DFT results

crystal, space group, system, theory, mean Pd 3d5/2 BE (with core hole) [eV], span of 3d5/2 XPS binding energies over all palladium sites [eV]
trigonal Tl2Pd5Se6, #164, element: Pd, "r²SCAN, with a core hole", 336.34, 1.08
half-Heusler ScPdBi, -, element: Pd, "r²SCAN, with a core hole", 337.40, 0.00
tetragonal Pa2Pd2Bi, #127, element: Pd, "r²SCAN, with a core hole", 337.47, 0.00